Task: estimate the GGA-PBEsol result for a neutral vacancy on the O sublattice (V_O) (4-fold site) in CaH2O2-II (40-atom cell, from the pure elements).
Answer: defect formation energy 4.01 eV

Q: What does r2SCAN+SOC give for neutral C at an interstitial site (C_i) in CaLa4Se5 [I4/m, #87] (30-atom cell, from the pure elements) (remark: doubtful: it includes the strain energy of another functional's geometry)?
A: The defect formation energy is 1.66 eV.

Q: What does GGA-PBEsol give for a neutral Co antisite on the Si site (Co_Si) in CoAlSi [P21/m, #11] (36-atom cell, from the pure elements)?
A: The defect formation energy is 1.11 eV.

Task: estimate the r2SCAN+rVV10 result for a neutral Co antisite on the Ge site (Co_Ge) in Co7Ge [Pmm2, #25] (32-atom cell, Ge-rich).
Answer: defect formation energy 0.03 eV